derived from HSE06, and from the study of a defect (r²SCAN+rVV10, against HSE06's band edges, with one trapped carrier's self-interaction removed) gives In replacing Mg in ordered Mg$_{0.8}$Cd$_{0.2}$Te (space group No. 156) a formation energy of ionised In at the conduction-band bottom of 1.56 eV.